compound; space group; system; method; remark; specific surface energy [J/m²]
TiTe4; P4/mcc; (110) surface, 18.2 Å film; HSE; doubtful: it includes the strain energy of another functional's geometry; 0.08